Simulation summary

r2SCAN run on Fe3CoN (No. 123) finished: shear modulus G = 34 GPa, tensile modulus = 98 GPa
r2SCAN+rVV10 run on lithium ozonide (No. 44) finished: D_calc = 2.40 g/cm³, decomposition energy (negative if stable) = 106 meV/atom, energy of cohesion = 3.23 eV per atom